1. cyclic surface species cyclo[C(CH<sub>2</sub>CH<sub>3</sub>)CH<sub>2</sub>CH<sub>2</sub>CH<sub>2</sub>CH] on the mixed cobalt/silicon-terminated CoSi<sub>2</sub>(110) face: optB88-vdW//rev-vdW-DF2 (remark: the same calculation in rev-vdW-DF2 missed its lab check) adsorption energy (negative if bound) -1.31 eV, formation energy (against CH4(g) and H2(g)) 4.57 eV
2. InGaZnO<sub>4</sub> (indium gallium zinc oxide) (P2/m, no. 10), point defect Mn<sub>Ga</sub>, Ga and Zn ordered in rows, charge -1, spin 5/2, about Cs symmetry, nucleus: Zn with 4 O at 1.93 to 2.01 Å, 3.33 Å from the atom with the most spin, mean of 2 alike: HSE06 net spin on the atom (in its Voronoi cell) 0.004 electrons, net s spin on the atom (in its PAW sphere) 0.001 electrons, net p spin on the atom (in its PAW sphere) 0.001 electrons, net d spin on the atom (in its PAW sphere) 0.001 electrons
3. rutile titanium(IV) oxide, point defect Ag<sub>Ti</sub>, charge 0, spin 1/2, about D2h symmetry, nucleus: Ti with 6 O at 1.92 to 2.02 Å, 2.97 Å from the atom with the most spin, mean of 2 alike: r²SCAN on HSE06 geometries (remark: hardly checked against measurements for such a metal; this charge is never the stable one; in a test radical the isotropic part was over 25% off the all-electron value) isotropic ⁴⁷Ti hyperfine coupling a 0.56 MHz, axial ⁴⁷Ti hyperfine coupling b (A∥ = a + 2b) 0.23 MHz
4. amorphous indium-zinc oxide (2:1 In:Zn), Zn atom (bonded to 4 O; 3.54 Å from the defect) at interstitial H (charge +1; as a hydroxyl; nearest metals Zn at 2.4 Å, In at 2.6 Å, In at 2.7 Å, In at 2.7 Å and Zn at 3.0 Å): r2SCAN (remark: such values missed their lab check; a learned potential made the glass; includes a lasting rearrangement of the glass) quadrupole coupling C_Q of ⁶⁷Zn 23.4 MHz, field-gradient asymmetry η 0.77
5. HfO<sub>2</sub>(-111) (monoclinic, fluorinated surface, 18.3 F/nm²), reaction Hf* + 4 F* + HNMe2(g) → Hf vacancy + HfF3(NMe2)(g) + HF(g) at a top Hf atom (originally bonded to 6 F; already out on the surface, 6.3 Å from its lattice site), in a rebuilt form of the surface, 1.31 nm² cell: rev-vdW-DF2//r²SCAN+rVV10 (remark: r2SCAN+rVV10 missed its lab check on which materials etch; the surface has many rebuilt forms, and lower ones may exist; the surface is metastable, as it has a lower form) overall reaction energy per atom removed 3.07 eV
6. aqueous half-reaction [Cu(NH3)5(H2O)]³⁺ + e⁻ ⇌ [Cu(NH3)5]²⁺ + H2O: PBE0-D3(BJ)/SMD//B3LYP-D4 with 12 explicit outer waters (remark: the method's mean absolute error on like measurements is 0.19 V) standard reduction potential vs SHE 1.98 V
7. bixbyite indium sesquioxide (Ia-3, no. 206), Hf<sub>In</sub>–N<sub>O</sub> center, in its lowest form at each charge: DD-r²SCAN (remark: the pair may not be bound; not checked against measurements) transition level above valence band (+1/0) 2.04 eV, pressure coefficient of the transition level's height above the valence band (+1/0) -6 meV/GPa, pressure coefficient of the transition level's depth below the conduction band (+1/0) 42 meV/GPa
8. a-SiO<sub>2</sub> surface at a coverage of 4.1 OH/nm², band of the bend of OH bonded to Si (mixed with the Si-O stretch of OH bonded to Si; motion of the slab's own bonds; the 3rd highest in wavenumber of 3 such; one mode per cell) at the reacting site after the step O-H* + SiH3(NiPr2) → O-SiH3* + HNiPr2, 1.5 nm² cell: rev-vdW-DF2 (remark: not checked against measurements; one small patch, and a learned potential made the glass; the product may have lower forms) infrared intensity (per cell, field normal to the surface) 26 km/mol
9. dissociative electron capture by gaseous WCl<sub>3</sub>Br<sub>2</sub> to give WCl<sub>3</sub>Br + Br⁻: CCSD(T)//ωB97X-D3(BJ) (remark: not checked against measurements; some of this molecule's thresholds have a large triples correction) thermochemical threshold energy at 0 K -1.19 eV
10. rutile TiO2 with 1 In for Ti and 1 P for Ti in 16 formula units, lowest arrangement found, stress-free, space group Cm: r²SCAN+rVV10 (remark: not checked against measurements) share of O in the valence band edge 0.97, share of Ti in the conduction band edge 0.95
11. GaAs (110) surface, otherwise clean, reaction CH3* + H* → CH4(g) (recombinative desorption) at two bonded surface atoms (Ga-CH3 and Sb-H), 1.35 nm² cell: rev-vdW-DF2//r²SCAN+rVV10 (remark: r2SCAN+rVV10 missed its lab check on barriers) activation barrier 1.14 eV, reverse barrier (from the adsorbed products) 1.86 eV
12. amorphous indium-zinc oxide (5:1 In:Zn), O atom (of those within 4 Å) whose 1s level changes most at interstitial H (charge -1): HSE06 on r²SCAN geometries (remark: such values missed their lab check; a learned potential made the glass; some sites aren't minima in HSE06; some sites include a lasting rearrangement of the glass; most sites probably have a lower form) size of the quadrupole coupling C_Q of ¹⁷O (mean over 30 sites) 3.53 MHz, size of the quadrupole coupling C_Q of ¹⁷O (lowest of 30 sites) 1.53 MHz, size of the quadrupole coupling C_Q of ¹⁷O (highest of 30 sites) 6.08 MHz, scatter (1σ) of the size of the quadrupole coupling C_Q of ¹⁷O (over 30 sites) 1.37 MHz, size of the quadrupole coupling C_Q of ¹⁷O (mean over the 11 sites where it's bonded to 3 In) 4.56 MHz, size of the quadrupole coupling C_Q of ¹⁷O (mean over the 9 sites where it's bonded to 3 In and 1 Zn) 2.76 MHz